Simulation summary

Zr6TiBi2 (P-62m) | HSEsol | elastic stiffness constant C33: 125.1 GPa | elastic stiffness constant C44: 73.86 GPa | Poisson's ratio (Voigt–Reuss–Hill average): 0.292
Ba6Mg6In4GaGe (P-62m) | r2SCAN (remark: doubtful: it relaxed to a cell whose proportions differ from the given one's by over 8%) | elastic stiffness constant C33: 44.34 GPa | elastic stiffness constant C44: 26.55 GPa | highest Γ-point phonon frequency of the simulation cell: 189.5 cm^-1 | energy of mixing ΔE_mix (reference states: Ba3Mg3In2Ga and Ba3Mg3In2Ge, both in space group P-62m): -1.368 meV/atom | Poisson's ratio (Voigt–Reuss–Hill average): 0.297 | longitudinal wave velocity of the polycrystalline aggregate: 3.218 km/s
Hf2ZrIr9 (P4/mmm) | HSE06 | elastic stiffness constant C33: 487.1 GPa | elastic stiffness constant C44: 239.4 GPa | Poisson's ratio (Voigt–Reuss–Hill average): 0.243
LaRuSn3 (I4mm) | PBEsol | elastic stiffness constant C33: 130.0 GPa | elastic stiffness constant C44: 22.96 GPa | Poisson's ratio (Voigt–Reuss–Hill average): 0.339 | longitudinal wave velocity of the polycrystalline aggregate: 3.990 km/s | isotropic aggregate VS: 1.971 km/s | Debye characteristic temperature from elastic data: 226.8 K
Ag2TcI6 (R-3) | rVV10 | elastic stiffness constant C33: 33.34 GPa | elastic stiffness constant C44: 9.91 GPa | Poisson's ratio (Voigt–Reuss–Hill average): 0.322
Ti4CoGe3 (I4/mcm) | PBEsol | elastic stiffness constant C33: 297.9 GPa | elastic stiffness constant C44: 26.90 GPa | Poisson's ratio (Voigt–Reuss–Hill average): 0.330 | longitudinal wave velocity of the polycrystalline aggregate: 5.942 km/s | isotropic aggregate VS: 2.994 km/s | Debye characteristic temperature from elastic data: 409.5 K
WRh2Al (P4/mmm) | PBEsol | elastic stiffness constant C33: 387.6 GPa | elastic stiffness constant C44: 179.2 GPa | Poisson's ratio (Voigt–Reuss–Hill average): 0.257 | longitudinal wave velocity of the polycrystalline aggregate: 6.094 km/s | isotropic aggregate VS: 3.484 km/s | Debye characteristic temperature from elastic data: 481.0 K
Ga3Al5As6Sb2 (R3m) | PBEsol | elastic stiffness constant C33: 128.6 GPa | elastic stiffness constant C44: 31.69 GPa | Poisson's ratio (Voigt–Reuss–Hill average): 0.266 | calculated Vickers hardness (empirical relation): 5.350 GPa
HfNb4MoN6 (R3) | PBEsol | elastic stiffness constant C33: 645.6 GPa | elastic stiffness constant C44: 208.6 GPa | Poisson's ratio (Voigt–Reuss–Hill average): 0.247
BaTa2O6 (barium metatantalate) (P-31m) | r2SCAN | elastic stiffness constant C33: 95.56 GPa | elastic stiffness constant C44: 31.51 GPa | Poisson's ratio (Voigt–Reuss–Hill average): 0.321 | longitudinal wave velocity of the polycrystalline aggregate: 4.639 km/s | isotropic aggregate VS: 2.381 km/s | Debye characteristic temperature from elastic data: 317.2 K
MgV4GaC2 (P-6m2) | PBEsol | elastic stiffness constant C33: 263.7 GPa | elastic stiffness constant C44: 99.55 GPa | Poisson's ratio (Voigt–Reuss–Hill average): 0.209 | longitudinal wave velocity of the polycrystalline aggregate: 7.381 km/s | isotropic aggregate VS: 4.475 km/s | Debye characteristic temperature from elastic data: 638.2 K
TaRh5Ga4 (P4/mmm) | PBEsol | elastic stiffness constant C33: 316.1 GPa | elastic stiffness constant C44: 102.7 GPa | Poisson's ratio (Voigt–Reuss–Hill average): 0.324 | longitudinal wave velocity of the polycrystalline aggregate: 5.411 km/s | isotropic aggregate VS: 2.762 km/s | Debye characteristic temperature from elastic data: 384.3 K